| formula | space group | case | theory | remark | result |
|---|---|---|---|---|---|
| rhodium aluminide | Pm-3m | freestanding 4-nm-thick (110)-oriented thin film, 19 atomic layers | r2SCAN | this method missed its lab check on elements' work functions | work function 4.94 eV |
| overlayer of atomic hydrogen on the Sc/Si-terminated (010) surface of ScSi (lattice parameters c < a < b) | - | 1.16 nm² cell | rev-vdW-DF2 | - | work function Φ at 6.9 nm⁻² 4.01 eV; mean Bader charge per adsorbate at 6.9 per nm² -0.61 e; work function Φ at 9.5 nm⁻² 4.23 eV; mean Bader charge per adsorbate at 9.5 per nm² -0.61 e; work function Φ at 12.0 nm⁻² 4.25 eV; mean Bader charge per adsorbate at 12.0 per nm² -0.62 e |
| PtAl | P213 | free-standing 0.87 nm diameter [100] nanowire, 20 atoms per repeat, as Al10Pt10 | r2SCAN | this method missed its lab check on elements' work functions | work function 4.69 eV |
| TiN(100) from a bare start, with 2.8 N per nm² substituted, each by 2 O | - | 0.71 nm² cell | RPBE//r2SCAN+rVV10 | a rebuilt layer, which a real surface needn't reach | work function 4.88 eV; work function change upon surface modification 2.24 eV |
| Pt | Fm-3m | free-standing 0.68 nm thick (111) film, 3 atomic layers | PBEsol | this method missed its lab check on elements' work functions | work function 5.93 eV |
| initially unpassivated cubic TaN(100) with fluorine adsorbed to an areal density of 7.8 atoms/nm² | - | 0.77 nm² cell | rev-vdW-DF2//r2SCAN+rVV10 | r2SCAN+rVV10's magnetism here may be an artefact; the starting surface has a lower form | work function 6.45 eV; work function change upon surface modification 2.94 eV |
| pseudomorphic Zr film on monolayer WS2 | - | 2 monolayers | r2SCAN+rVV10 | - | work function 4.11 eV; closest film–substrate contact to S, first film layer 2.61 Å; unsigned Hirshfeld spin moment per atom in the outermost layer 1.08 μ_B; first moment of the top layer's d-projected DOS relative to EF 1.48 eV |
| tantalum arsenide | I41md | freestanding 1.8-nm-thick (112)-oriented thin film, 16 atomic layers, unlike faces with the top one Ta-terminated | PBEsol on rescaled r2SCAN geometries | this method missed its lab check on elements' work functions | work function Φ averaged over both faces 4.23 eV |
| niobium metal | Im-3m | suspended 1.32 nm diameter [100]-oriented nanowire, 25 atoms per repeat | PBEsol on rescaled r2SCAN geometries | this method missed its lab check on elements' work functions | work function 4.04 eV |
| layer of adsorbed CN on Si-terminated hexagonal MoSi2(10-11) | - | 1.07 nm² cell | rev-vdW-DF2 | the surface itself rearranges; at best metastable in rev-vdW-DF2; lies above a mixture of thinner and denser layers in rev-vdW-DF2; may be far too high, as forms that rebuild the surface were set aside | work function Φ at 9.4 nm⁻² 7.42 eV; mean Bader charge per adsorbate at 9.4 per nm² -1.41 e; work function Φ at 11.2 nm⁻² 8.06 eV; mean Bader charge per adsorbate at 11.2 per nm² -1.33 e |
| single Mn atom on suspended single-layer 1T-TiS2 with one V_S in the top face | - | where it lands from above, in a periodic sheet of 47 atoms | r2SCAN+rVV10 | - | WF, atom side 5.02 eV |
| P/RhSi(011) with Si termination (MnP-type, b < a < c setting) | - | 1.58 nm² cell | rev-vdW-DF2 | - | work function Φ at 10.1 nm⁻² 5.08 eV; mean Bader charge per adsorbate at 10.1 per nm² -0.18 e; work function Φ at 12.6 nm⁻² 5.14 eV; mean Bader charge per adsorbate at 12.6 per nm² -0.14 e; work function Φ at 13.9 nm⁻² 5.04 eV; mean Bader charge per adsorbate at 13.9 per nm² -0.13 e |
| I adsorbed on clean Cu(111), coverage 1.5 nm⁻² | - | 0.66 nm² cell | RPBE//r2SCAN+rVV10 | r2SCAN+rVV10 missed its lab check on level shifts | work function 4.51 eV; work function change upon surface modification -0.15 eV |
| cobalt aluminide | Pm-3m | freestanding 2.4-nm-thick (110)-oriented thin film, 12 atomic layers | PBEsol | this method missed its lab check on elements' work functions | work function 4.95 eV |
| S adsorbed on clean Ru(0001), coverage 4.0 nm⁻² | - | 0.76 nm² cell | rev-vdW-DF2//r2SCAN+rVV10 | r2SCAN+rVV10 missed its lab check on level shifts | work function 5.24 eV; work function change upon surface modification 0.01 eV |
| Os on Ni(110) in pseudomorphic registry | - | 1 monolayer | r2SCAN+rVV10 | - | work function 5.20 eV; closest film–substrate contact to Ni, first film layer 2.45 Å; net Bader charge per atom of the first layer -0.12 e; unsigned Hirshfeld spin moment per atom in the outermost layer 0.58 μ_B; first moment of the top layer's d-projected DOS relative to EF -1.85 eV |